[DFT (PBEsol)] paramontroseite VO2(100) (#62), 18.5 Å film: DOS near EF (about ±0.2 eV) = 0.408 states/eV per atom, electron spin polarization in an energy window around EF = 96.37 %, maximum local spin moment = 0.918 Bohr magnetons
[SOGGA] La6IrP2Se3 (#2): DOS near EF (about ±0.4 eV) = 0.536 states/eV per atom
[HSEsol] BaV2O6 (#14): calculated smallest valence-to-conduction band gap at the same k-point = 3.571 eV
[DFT (PBEsol)] TaW2Mo4(010) (#8), 6.3 Å film: surface formation energy = 3.85 J m⁻²
[MACE-MPA-0+D3(BJ) (machine-learned potential)] Pb2TiSnO6 (I4mm): volume = 13.2 Å^3/atom
[DFT (r2SCAN)] D019 WIr3: C33 = 725.6 GPa, C44 = 184.8 GPa, Poisson's ratio νH in the Hill approximation = 0.265, polycrystalline longitudinal sound velocity = 5.513 km/s, shear sound speed (polycrystalline) = 3.116 km/s, Debye temperature from elastic constants = 423.7 K
[DFT (PBEsol)] CoNi(0001) (#166), 8.0 Å film: magnetization M = 1.16 μB per atom
[DFT (r2SCAN)] rhombohedral LaGaO3, neutral La_Ga, 30-atom cell, from the pure elements: formation enthalpy = 0.06 eV
[MGGAC] Li4YLu3Pt4Ge4 (#215): effective mass of electrons = 0.37 m0
[DFT (r2SCAN)] LaAlGe (#194), In_Al, 1 in 12: DOS near EF (about ±0.4 eV) = 0.382 states/eV per atom
[DFT (PBEsol)] Y2Pd6In (#164): crystal density = 9.376 g cm⁻³, average nearest-neighbor distance = 2.663 Å, unit cell dimension a = 5.654 Å, c = 5.956 Å, mean interatomic distance between yttrium and its 15 nearest neighbouring atoms = 3.209 Å
[r2SCAN+rVV10] CdI2-type NiO2, Se_O, 1 in 18: calculated maximum gap around the Fermi energy = 0.583 eV, calculated E_LUMO − E_HOMO = 0.583 eV